Simulation summary

rhombohedral Zr₃Pd₄ (space group R3̄), V_Zr⁰ defect, Zr-rich chemical potentials | r2SCAN | defect formation energy 2.36 eV
monoclinic La₂Cu₂O₅ (space group C2/c), V_O⁰ defect, 8f site at (0.17, 0.28, 0.96), O-rich conditions | r2SCAN | defect formation energy 2.05 eV
tetragonal SrPt₂ZnAl (space group I4̄m2), V_Al⁰ defect, Al-rich chemical potentials | r2SCAN | defect formation energy 2.21 eV
orthorhombic FeHfF₆ (space group Immm), V_Fe⁰ defect, Fe-rich chemical potentials | r2SCAN+U | defect formation energy 3.68 eV
trigonal SrMnIrO₆ (space group P312), V_Sr⁰ defect, Sr-rich chemical potentials | r2SCAN+U | defect formation energy 10.03 eV
orthorhombic Na₂ZnS₂ (space group Ibam), V_Na⁰ defect, Na-rich chemical potentials | r2SCAN | defect formation energy 3.23 eV
rhombohedral Ba₈As₄Br₃Cl (space group R3̄m), V_Ba⁰ defect, 18h position, fractional coordinates 0.17, 0.83, 0.59, under barium-rich conditions | r2SCAN+rVV10 | defect formation energy 4.81 eV
trigonal Pd₂In₃ (space group P3̄m1), V_Pd⁰ defect, Pd-rich chemical potentials | r2SCAN | defect formation energy 1.48 eV